rVV10 predicts that ClLaSe (Pmmn) has a hole effective mass (harmonic mean over directions) of 0.686 m0.
r2SCAN meta-GGA gives TiAuIn (F-43m) a hole effective mass (harmonic mean over directions) of 0.933 m0.
r2SCAN meta-GGA gives ordered AlP0.4As0.2Sb0.4 (R3m) a hole effective mass (harmonic mean over directions) of 0.266 m0.
r²SCAN+rVV10+SOC predicts that I4LiRb2Tl (P2/m) has a hole effective mass (harmonic mean over directions) of 0.936 m0.
r2SCAN meta-GGA predicts that Cd6S5Se (P-62m) (remark: doubtful) has a hole effective mass (harmonic mean over directions) of 0.492 m0.
DFT (PBEsol) predicts that Cd2Be2S3Se (Pmm2) (remark: doubtful) has a hole effective mass (harmonic mean over directions) of 0.404 m0.
r2SCAN meta-GGA predicts that AlO3Sn (P-31m) has a hole effective mass (harmonic mean over directions) of 0.537 m0.
vdW-DF2 gives B5PAs2Sb2 (Imm2) a hole effective mass (harmonic mean over directions) of 0.250 m0.
vdW-DF3-opt1 predicts that K2MgS4Zr (P2/m) has a hole effective mass (harmonic mean over directions) of 0.630 m0.
DFT (PBEsol) predicts that AgCs2CuMg2Se4 (C2/m) (remark: doubtful) has a hole effective mass (harmonic mean over directions) of 0.754 m0.
TASK predicts that Ag3Se4V (P-43m) has a hole effective mass (harmonic mean over directions) of 0.676 m0.
DFT-LDA predicts that Mg5AsP7 (Cm) (remark: doubtful: the gap is so narrow that the bands may be inverted) has a hole effective mass (harmonic mean over directions) of 0.453 m0.